When the (100) orthorhombic Cu2SnTe3 surface (#44) (4.3 Å thin film) is calculated with r²SCAN, the surface energy γ is 0.31 J m⁻².
When the (001) monoclinic Sc2Mo2C3 surface (#12) (5.2 Å thin film) is calculated with PBEsol, the surface energy γ is 2.26 J m⁻².
When the (100) tetragonal Cu8Si surface (#139) (15.0 Å thin film) is calculated with HSE12 (remark: doubtful: it includes the strain energy of another functional's geometry), the surface energy γ is 1.46 J m⁻².
We ran PBEsol on the (11-20) trigonal PtNi2Cu3 surface (#156) (6.5 Å thin film) and found that its surface energy γ is 2.17 J m⁻².